formula; space group; method; result
C₃H₄N₄Na₂O₇; C2/c; r²SCAN+rVV10; "elastic modulus c44 4.1 GPa; elastic modulus c55 25.5 GPa; elastic modulus c66 8.4 GPa; elastic modulus c15 -10.0 GPa; elastic modulus c25 -1.7 GPa; elastic modulus c35 -8.0 GPa"
orthorhombic Y₂W₃O₁₂; Pbcn; r2SCAN; "elastic modulus c44 26.6 GPa; elastic modulus c55 11.5 GPa; elastic modulus c66 12.7 GPa"
Na₂Cu₂Si₄O₁₁·2H₂O; P1̄; r2SCAN; "elastic modulus c45 -4.5 GPa; elastic modulus c46 -13.5 GPa; elastic modulus c56 13.7 GPa"
ZnV₂O(PO₄)₂; Pnma; r²SCAN+U; "elastic modulus c44 29.3 GPa; elastic modulus c55 53.8 GPa; elastic modulus c66 48.8 GPa"
MgFe₂B₆; Immm; r2SCAN; "elastic modulus c44 185 GPa; elastic modulus c55 157 GPa; elastic modulus c66 138 GPa"
Sr₃LaRhO₆; R3̄c; r2SCAN; "elastic modulus c11 164 GPa; elastic modulus c12 73.2 GPa; elastic modulus c13 73.3 GPa; elastic modulus c33 249 GPa; elastic modulus c44 64.2 GPa; elastic modulus c14 10.1 GPa"
BiGaTi2S6; P21/m; r2SCAN; "elastic modulus c11 73.0 GPa; elastic modulus c12 17.7 GPa; elastic modulus c13 18.2 GPa; elastic modulus c22 114 GPa; elastic modulus c23 24.4 GPa; elastic modulus c33 87.8 GPa"
TaMo3; Imma; r2SCAN; "elastic modulus c44 154 GPa; elastic modulus c55 99.1 GPa; elastic modulus c66 98.6 GPa"